| Crystal | Symmetry | System | Method | Remark | Result |
|---|---|---|---|---|---|
| KLaAg6Sc3SbO12 | P312 | - | DFT-r2SCAN | - | formation energy from the elements -2.0 eV/atom |
| AlIn₂O₆V | P6̄m2, No. 187 | - | DFT-r2SCAN | - | density ρ 5.92 g/cm^3; cohesive energy (E_coh) 5.37 eV/atom; D(E_F) 0.155 per eV per atom |
| GaO₆SbTi | Imm2, No. 44 | - | r2SCAN+rVV10 | - | formation energy from the elements -2.4 eV/atom |
| FO₄Sr₂V | P2₁/c, No. 14 | - | r2SCAN+rVV10 | - | net magnetization 0.0 Bohr magnetons per atom |
| Fe₂GeW₄ | I4/mmm, No. 139 | - | DFT-r2SCAN | the magnetic order is undecided | net magnetization 0.7 Bohr magnetons per atom |
| Ga₃O₇V | C2, No. 5 | (101̄)-oriented surface | DFT-r2SCAN | - | surface energy σ 0.8 J/m2 |
| Al₂F₈O₂ | Immm, No. 71 | - | r2SCAN+rVV10 | - | calculated direct gap E_g^dir 0.93 eV |
| AgBa₂O₃ | Immm, No. 71 | - | DFT-r2SCAN | - | net magnetization 0.0 Bohr magnetons per atom |
| CuO₃Ru | P1̄, No. 2 | - | DFT-r2SCAN | - | mean atomic volume 11 Å3/atom |
| In₃N₅Y₂ | P3m1, No. 156 | - | DFT-r2SCAN | - | formation energy from the elements -0.8 eV/atom |
| Fe₇Ti₆Zn₅ | R3̄m, No. 166 | double counting: fixed, bands: r2scan, kelvin: 600 | r2SCAN+DMFT at 600 K with a fixed double counting, paramagnetic | - | charge gap of the paramagnetic DMFT solution 0.0 eV; largest dynamically screened local magnetic moment along a single axis in the paramagnetic phase (DMFT) 0.76 μB; largest equal-time local moment along one axis in DMFT 1.94 μB |
| BaNi2Fe2N4 | Cmmm | - | DFT-r2SCAN | - | maximum atomic magnetic moment μ_max 1.97 μB; net magnetization 0.00 T; magnitude of the spin polarisation P at the Fermi energy 0.00 %; energy of the lowest non-ferromagnetic order relative to the ferromagnetic state -141 meV per magnetic atom |
| GeS₄Zn₂ | I4̄, No. 82 | - | DFT-r2SCAN | - | bulk modulus B_0 51 GPa |
| Al₃Sb₃Si₄ | C2, No. 5 | - | r2SCAN+rVV10 | - | net magnetization 0.0 Bohr magnetons per atom |
| Rh₂Sb₃Y₃ | I4/mmm, No. 139 | - | DFT-r2SCAN | - | density ρ 7.17 g/cm^3; formation energy with respect to competing phases 80 meV per atom; cohesive energy (E_coh) 4.97 eV/atom; D(E_F) 0.30 per eV per atom |
| LiMg₂NiO₄ | C2/m, No. 12 | - | r2SCAN+U | - | bulk modulus B_0 155 GPa |
| Br₃Sc₂ | C2/m, No. 12 | treated as non-magnetic | r2SCAN+D4 | - | calculated electronic band gap 0.7 eV |
| LuBi3O6 | R-3 | - | DFT-HSE06 | - | formation energy from the elements -1.7 eV/atom |
| AgB₂Fe₂Ni₃O₁₀ | Pbam, No. 55 | - | DFT-HSE06 | - | net magnetization 0.0 Bohr magnetons per atom |
| BErH₆ | P1̄, No. 2 | - | r2SCAN+rVV10 | - | mean atomic volume 8 Å3/atom |
| CoNa₂NiO₄ | P2/m, No. 10 | - | DFT-r2SCAN | the magnetic order is undecided | maximum atomic magnetic moment μ_max 0.95 μB; net magnetization 0.15 T; energy of the lowest non-ferromagnetic order relative to the ferromagnetic state 1 meV per magnetic atom |
| BiNbO₅ | Immm, No. 71 | - | r2SCAN+rVV10 | - | mean atomic volume 14 Å3/atom |
| GaMn₄V₃ | R3, No. 146 | - | DFT-r2SCAN | - | bulk modulus B_0 87 GPa |
| ordered BiSb₁.₅P₁.₅ | P1̄, No. 2 | - | r2SCAN+rVV10 | - | mean atomic volume 28 Å3/atom |